{"compound": "Y5Sb3", "space_group": "P63/mcm", "system": "Pb_Sb, 1 in every 12 substituted", "method": "HSE03", "density of states within about 0.4 eV of the Fermi level [states/eV per atom]": 0.669}
{"compound": "Zr2PdNi3In2", "space_group": "P-4m2", "system": "neutral Ni vacancy (site 3 of 3), 32-atom cell", "method": "DFT-HSE06", "density of states within about 0.4 eV of the Fermi level [states/eV per atom]": 0.519}
{"compound": "Hf3Zr2C4N", "space_group": "R-3m", "system": "O_N, 1 in every 4 substituted", "method": "DFT-r2SCAN", "substitution energy [eV]": -1.8}
{"compound": "NaSr2Ta3O9", "space_group": "P-3m1", "system": "Sr_Ta[0] (site 1 of 2), 45-atom host supercell, chemical potentials taken from the elemental phases", "method": "PET-OMat-S (machine-learned potential)", "defect formation energy [eV]": 0.1}
{"compound": "Pt4ZnAl3(100) surface", "space_group": "I4/mmm", "system": "t_film = 6.0 Å", "method": "DFT-HSE06", "density of states within about 0.2 eV of the Fermi level [states/eV per atom]": 0.290}
{"compound": "ordered Mg0.75Hg0.25S", "space_group": "Cmmm", "method": "B1WC", "calculated widest gap near the Fermi level [eV]": 1.127, "calculated gap between filled and empty levels [eV]": 1.127}
{"compound": "TlHCl2", "space_group": "P21/m", "system": "sheet, 1 monolayer", "method": "SCAN+rVV10", "electron affinity [eV]": 3.5}
{"compound": "LiScPdSn(110) surface", "space_group": "F-43m", "system": "t_film = 11.4 Å", "method": "DFT (LDA)", "work function [eV]": 2.6}
{"compound": "Ni2AuZn(100) surface", "space_group": "Pmmn", "system": "t_film = 6.4 Å", "method": "DFT (LDA)", "remark": "doubtful", "work function [eV]": 5.0}
{"compound": "LiI(110) surface", "space_group": "Fm-3m", "system": "t_film = 4.2 Å", "method": "DFT-HSE06", "surface energy [J/m2]": 0.1}
{"compound": "TiSnTe4", "space_group": "I-4", "system": "Se_Te, 1 in every 32 substituted", "method": "DFT-PBEsol", "substitution energy [eV]": -0.5}
{"compound": "ordered Cd0.5Zn0.5S", "space_group": "Cm", "system": "Bi_Cd (site 1 of 2), 1 in every 8 substituted", "method": "DFT-PBEsol", "substitution energy [eV]": 2.3}
{"compound": "LaRhSn2", "space_group": "Cmcm", "system": "(001) surface, 6.9 Å film", "method": "DFT-HSE06", "calculated band gap [eV]": 0.0}
{"compound": "Ca2RhIr3Sn4", "space_group": "P-4m2", "system": "V_Ir[0] (4-fold site), 30-atom supercell", "method": "DFT (LDA)", "density of states within about 0.4 eV of the Fermi level [states/eV per atom]": 0.524}
{"compound": "MoAl5", "space_group": "R-3c", "system": "Fe_Al (next to 9 Al and 3 Mo), 10% Fe substitution", "method": "PBEsol+DMFT", "largest lasting moment of a d shell in the paramagnet [μB]": 1.168, "largest instantaneous moment of a d shell [μB]": 2.040}
{"compound": "CaZnSbH", "space_group": "R3m", "system": "Sn_Sb, 1 in every 8 substituted", "method": "DFT-r2SCAN", "substitution energy [eV]": 1.2}
{"compound": "Au4Cu4Ge", "space_group": "I4/mmm", "system": "In_Au, 1 in every 12 substituted", "method": "DFT-HSE06", "density of states within about 0.4 eV of the Fermi level [states/eV per atom]": 0.240}
{"compound": "Rb2Se5(010) surface", "space_group": "C2/m", "system": "t_film = 17.0 Å", "method": "HSE12", "calculated smallest direct gap [eV]": 1.853}
{"compound": "V", "space_group": "Im-3m", "system": "Ni_V, 1 in every 32 substituted", "method": "BEEF-vdW", "density of states within about 0.4 eV of the Fermi level [states/eV per atom]": 1.571}
{"compound": "MnAl", "space_group": "Pm-3m", "system": "Ge_Mn, 1 in every 16 substituted", "method": "DFT-r2SCAN", "density of states within about 0.4 eV of the Fermi level [states/eV per atom]": 0.510, "spin polarisation near the Fermi level [%]": -41.72, "net spin moment of the cell [μB]": 47.48, "largest spin moment on one atom [μB]": 3.435}
{"compound": "RbCaSb", "system": "(100) film, thickness ≈ 11 Å, Mg substituted for the outermost Ca", "method": "HSEsol", "electron affinity [eV]": 2.6}
{"compound": "Nb2Ru6B", "space_group": "Fm-3m", "system": "Ti_Nb, 1 in every 8 substituted", "method": "DFT-PBEsol", "substitution energy [eV]": -0.1}
{"compound": "Al2SiTe(110) surface", "space_group": "I-42d", "system": "t_film = 6.3 Å", "method": "r2SCAN+SOC", "calculated smallest direct gap [eV]": 0.189}
{"compound": "ordered InSe0.75S0.25", "space_group": "Pm", "method": "r2SCAN+D3(BJ)", "lattice constant a [Å]": 6.900, "lattice constant b [Å]": 3.986, "lattice constant c [Å]": 8.683}